Calculated properties

formula	space group	method	theoretical band-gap energy [eV]
bismuth pentafluoride	P6<sub>3</sub>/mmc	DFT (r2SCAN)	2.96
KLaHf<sub>2</sub>O<sub>6</sub>	Amm2	GW (G₀W₀@PBEsol)	5.38
SnGa	Aem2	revPBE	0.00
ordered AlTe<sub>0.5</sub>Se<sub>0.5</sub>	R3m	r2SCAN+rVV10	1.34